## MgLaSn [I4/mmm], (001) face, 8.2 Å film
DFT (r2SCAN) results
work function: 2.71 eV

## Ca2Ag3In2 [C2/m], (100) surface, 10.2 Å film
rMS-RPBEl results
work function: 3.17 eV

## HfCu2 [P6/mmm], (11-20) face, 6.3 Å film
DFT (r2SCAN) results
work function: 4.26 eV

## Pt4Cu [I4/m], (110) face, 12.9 Å film
MS-B86bl results
work function: 5.24 eV

## Pd7Al3 [C2/m], (110) surface, 3.9 Å film
hybrid DFT (HSE06) results
work function: 4.66 eV

## TaCoNiAl [F-43m], (110) face, 6.3 Å film
HISS results
remark: doubtful
work function: 4.65 eV

## NpCuPO [P4/nmm], (100) face, 3.7 Å film
DFT (r2SCAN) results
work function: 4.23 eV

## Sc4IrCu2Zn [R-3m], (10-10) face, 6.6 Å film
N12 results
work function: 3.09 eV

## ordered ScTe0.5Se0.5 [P-6m2], (11-20) face, 7.7 Å film
v2-sregTM results
work function: 3.50 eV

## ScMnGe [P4/nmm], (001) face, 13.4 Å film
hybrid DFT (HSE06) results
remark: doubtful
work function: 2.91 eV

## Zr2Pd2AlSb [I-42d], (110) face, 11.0 Å film
DFT (r2SCAN) results
work function: 3.88 eV

## HfSeTe [P-3m1], sheet, 2 layers
DFT (LDA) results
remark: doubtful
work function: 5.06 eV

## Hf6AlAs2 [P-62m], (10-10) face, 6.3 Å film
DFT (PBEsol) results
work function: 3.86 eV

## Al12Si [Im-3], (001) face, 11.4 Å film
r2SCAN+D3(BJ) results
work function: 4.08 eV

## Ti2CoGa [P4/mmm], (110) face, 7.8 Å film
AM05 results
work function: 3.75 eV

## Ir2Ni5Ga [Fmmm], (110) surface, 4.2 Å film
hybrid DFT (HSE06) results
remark: doubtful
work function: 4.59 eV

## AgCu2GaS4 [Pmn21], (110) face, 9.7 Å film
hybrid DFT (HSE06) results
work function: 6.16 eV

## CoAuSn4, (10-10) slab, about 8 Å thick ({211} on the underlying cubic axes), with Sb for the outermost Sn
HSE12s results
remark: doubtful: a label or description may not fit the structure that was computed
work function: 4.55 eV

## Pd5AgSn3 [P63/mcm], (11-20) surface, 7.9 Å film
DFT (PBEsol) results
work function: 4.57 eV

## MgGa3 [Pm-3m], (111) face, 11.9 Å film
BEEF-vdW results
remark: doubtful
work function: 4.03 eV

## Ru5AuGa6 [Immm], (001) face, 6.4 Å film
hybrid DFT (HSE06) results
work function: 4.76 eV

## TaPt2S2Se4 [Cm], two-dimensional structure, 1 layer
HISS results
remark: doubtful
work function: 4.87 eV

## AuCoO2 [R-3m], (11-20) face, 10.0 Å film
EV93 results
work function: 4.30 eV

## TaSiP [P4/nmm], (100) face, 5.1 Å film
hybrid DFT (HSE06) results
work function: 4.92 eV

## CsAgBiCl6 [C2], (100) face, 3.6 Å film
DFT (r2SCAN) results
remark: doubtful: the cells may differ in a second way, such as a distortion that only some of them made, so their differences needn't come from the stated change
work function: 6.17 eV

## Ta5Rh4Pd [P4/mmm], (101) surface, 8.4 Å film
DFT (PBEsol) results
work function: 4.22 eV

## Y6Bi5Te [C2/m], (010) surface, 13.2 Å film
hybrid DFT (HSE06) results
work function: 3.65 eV

## Au4Cu2Zn3 [C2/m], (010) face, 7.6 Å film
vdW-DF3-opt1 results
work function: 4.84 eV

## NbRh2Al3, (110) slab, about 8 Å thick (on the ordered crystal's own axes), with Ag for the outermost Al
DFT (PBEsol) results
work function: 4.76 eV

## LaCoAl [C2/m], (010) face, 4.4 Å film
DFT (PBEsol) results
work function: 2.27 eV

## Sr2Ag2In [P4/mbm], (100) face, 8.1 Å film
DFT (r2SCAN) results
work function: 2.53 eV

## NbCo2Al3 [P4/mmm], (110) face, 6.0 Å film
hybrid DFT (HSE06) results
work function: 4.46 eV